Computed values

a-SiO₂ with 2.1 OSiMe3/nm² and 2.1 OH/nm², C atom (in C4H8O; bonded to 2 H and 2 C; one of 2 alike) of reacted butanal (turned into C5H11O (with CH3 from the slab, on Si)), coverage 0.69 per nm² by HSE06 ΔSCF on r2SCAN+rVV10 geometries (remark: not checked against measurements; one small patch, and a learned potential made the glass; the surface is metastable, as it has a lower form; other products may be lower) -> core-level C 1s binding-energy shift (relative to C bonded to 2 H and 2 C in gaseous butanal, a mean over 2 such atoms) -1.70 eV
bare W(110), C atom (in C2H6N; bonded to 3 H and N; one of 2 alike) of the adsorbed product of the step Ta(NMe2)5 → Ta(NMe2)4* + NMe2*, coverage 0.88 per nm² by PBEsol ΔSCF on r2SCAN+rVV10 geometries (remark: not checked against measurements; the product may have lower forms) -> C 1s XPS chemical shift vs. C bonded to 3 H and N in gas-phase Ta[N(CH3)2]5 (adsorbate-free surface work function added) -0.23 eV
clean β-Si₃N₄(101̄0) surface, C atom (in C2H6N; bonded to 3 H and N; one of 2 alike) of reacted Hf(NMe2)4 (split into C6H17HfN3 (on N and Si), H (on N) and C2H6N (on Si)), coverage 0.76 per nm² by HSE06 ΔSCF on r2SCAN+rVV10 geometries (remark: not checked against measurements; other products may be lower) -> carbon 1s core-electron binding-energy shift relative to C bonded to 3 H and N in gaseous Hf(NMe2)4, averaged over 8 such atoms 0.67 eV
monoclinic HfO₂(1̄11) hydroxylated to 2.3 bridged and 2.3 terminal OH groups/nm², C atom (in C12H30N4W; bonded to N and 3 C; C-N 1.44 Å, C-C 1.53 to 1.54 Å) of reacted W(NtBu)2(NMe2)2 (turned into C12H31N4OW (with OH from the slab, on Hf and O)), coverage 0.57 per nm² by r2SCAN ΔSCF on r2SCAN+rVV10 geometries (remark: not checked against measurements; other products may be lower) -> core-level C 1s binding-energy shift (relative to C bonded to N and 3 C in gaseous W(NtBu)2(NMe2)2) 0.34 eV, initial-state part of the C 1s shift (relative to C bonded to N and 3 C in gaseous W(NtBu)2(NMe2)2) 1.10 eV, final-state (screening) part of the C 1s shift (relative to C bonded to N and 3 C in gaseous W(NtBu)2(NMe2)2) -0.76 eV
Ru(0001) surface with a monolayer of hydrogen adsorbed at fcc hollow sites, C atom (in a molecule with no bond to the surface; bonded to 2 C and S) of intact adsorbed PhSH, coverage 0.99 per nm² by PBEsol ΔSCF on r2SCAN+rVV10 geometries (remark: not checked against measurements; a charge-transfer final state, so the main line may lie higher) -> core-level C 1s binding-energy shift (relative to C bonded to 2 C and S in gaseous PhSH, after adding the adsorbate-free surface's work function) -1.09 eV
hydroxylated α-Al2O3(0001), with 15.3 bridging OH per nm², C atom (bonded to 2 H, O and C; C-O 1.40 Å, C-C 1.52 Å) of intact adsorbed Ti(OEt)4, coverage 0.73 per nm² by HSE06 ΔSCF on r2SCAN+rVV10 geometries (remark: not checked against measurements) -> core-level C 1s binding-energy shift (relative to C bonded to 2 H, O and C in gaseous Ti(OEt)4) -0.23 eV
bare Ir(111), C atom (bonded to 3 H and Al; C-Al 1.94 Å) of intact adsorbed AlHMe2, coverage 0.98 per nm² by r2SCAN ΔSCF on r2SCAN+rVV10 geometries (remark: not checked against measurements; at best metastable, as a reacted form is lower) -> core-level C 1s binding-energy shift (relative to C bonded to 3 H and Al in gaseous AlHMe2, after adding the adsorbate-free surface's work function) -0.86 eV, initial-state part of the C 1s shift (relative to C bonded to 3 H and Al in gaseous AlHMe2, after adding the adsorbate-free surface's work function) 0.94 eV, final-state (screening) part of the C 1s shift (relative to C bonded to 3 H and Al in gaseous AlHMe2, after adding the adsorbate-free surface's work function) -1.80 eV
SiO₂ on (112̄0)-oriented SiC (4H polytype), C atom (bonded to 4 Si at 1.81 to 1.91 Å; bonded to the added Si; 2.3 Å into the 4H-SiC from the interface) at Si on C's site (charge +2; 2.6 Å into the 4H-SiC from the interface) in a stack by r2SCAN ΔSCF on HSE06 geometries (remark: atoms' shifts narrowly missed their lab check; one small model of the interface; includes a wider rearrangement of the stack; atoms move off their sites; not converged with the cell's size) -> C 1s CLS vs. the mean BE inside defect-free 4H-SiC 0.79 eV
clean TiN(100) slab, C atom (in C5H5Ni; bonded to H, 2 C and Ni; one of 5 alike) of reacted NiCp2 (split into C5H5Ni (on N) and C5H5 (on Ti)), coverage 0.86 per nm² by PBEsol ΔSCF on r2SCAN+rVV10 geometries (remark: not checked against measurements; other products may be lower) -> shift in C 1s core ionisation energy (binding energy plus adsorbate-free surface work function) relative to carbon attached to 4 H in CH₄ gas -3.04 eV
bare rutile TiO2(110), C atom (in C2H3O2; bonded to 2 O and C) of reacted acetic acid (split into C2H3O2 (on Ti) and H (on O)), coverage 0.87 per nm² by PBEsol ΔSCF on r2SCAN+rVV10 geometries (remark: not checked against measurements; other products may be lower; less sure, as electrons probably drifted into a level that the hole pulls down) -> C 1s binding energy shift relative to C bonded to 2 O and C in gas-phase AcOH -0.80 eV
hydroxylated monoclinic ZrO₂(1̄11) surface (4.5 bridging OH/nm²), C atom (bonded to 2 O and C) of intact adsorbed tBuCOOH, coverage 0.75 per nm² by HSE06 ΔSCF on r2SCAN+rVV10 geometries (remark: not checked against measurements; at best metastable, as a reacted form is lower; less sure, as electrons probably drifted into a level that the hole pulls down) -> core-level C 1s binding-energy shift (relative to C bonded to 2 O and C in gaseous tBuCOOH) -0.71 eV
4H-SiC (P63mc), Cl on C's site next to Si on C's site, 4H polytype, charge +3, on the C site with 4 Si at 1.89 Å, atom: C with 4 Si at 1.82 to 1.91 Å, 3.2 Å from the defect by PBEsol ΔSCF on r2SCAN geometries (remark: such values missed their lab check) -> ΔEB(C 1s) relative to the same site in the perfect lattice 1.35 eV, ΔEB(C 1s) relative to the perfect-crystal C site average 1.32 eV
clean Si(111)-(2×2) adatom–rest-atom surface, C atom (bonded to 3 H and C) of intact adsorbed acetic acid, coverage 0.65 per nm² by HSE06 ΔSCF on r2SCAN+rVV10 geometries (remark: not checked against measurements; the real surface's full reconstruction is left out; at best metastable, as a reacted form is lower; a bond of the surface opens) -> C 1s binding energy shift relative to C bonded to 3 H and C in gas-phase AcOH -1.96 eV
adsorbate-free Ni (111) facet, C atom (in C5MoO5; bonded to O and Mo; one of 2 alike) of reacted Mo(CO)6 (split into C5MoO5 (on Ni) and CO (on Ni)), coverage 1.20 per nm² by PBEsol ΔSCF on r2SCAN+rVV10 geometries (remark: not checked against measurements; other products may be lower) -> C 1s core-level shift (work function of the adsorbate-free surface added) with respect to C bound to O and Mo in gaseous molybdenum hexacarbonyl -2.51 eV
bare Mo(110), C atom (in CH3Si; bonded to 3 H and Si) of reacted SiMeCl3 (split into CH3Si (on Mo) and 3 × Cl (on Mo)), coverage 0.89 per nm² by r2SCAN ΔSCF on r2SCAN+rVV10 geometries (remark: not checked against measurements; other products may be lower) -> core-level C 1s binding-energy shift (relative to C bonded to 3 H and Si in gaseous SiMeCl3, after adding the adsorbate-free surface's work function) -2.21 eV, initial-state part of the C 1s shift (relative to C bonded to 3 H and Si in gaseous SiMeCl3, after adding the adsorbate-free surface's work function) 0.05 eV, final-state (screening) part of the C 1s shift (relative to C bonded to 3 H and Si in gaseous SiMeCl3, after adding the adsorbate-free surface's work function) -2.26 eV
(3OH + H₂O)/GaN(0001) with one adsorbate on each top-layer Ga, C atom (in C5H16NSi, which has no bond to the surface; bonded to 3 H and Si; C-Si 1.85 Å; one of 2 alike) of reacted SiMe3(NMe2) (turned into C5H16NSi (with H from the slab, with no bond to the surface)), coverage 0.95 per nm² by PBEsol ΔSCF on r2SCAN+rVV10 geometries (remark: not checked against measurements; the slab has an unscreened polarization field; the surface is metastable, as it has a lower form; other products may be lower) -> C 1s core-level shift relative to C bonded to 3 H and one Si in gas-phase SiMe3(NMe2) 0.23 eV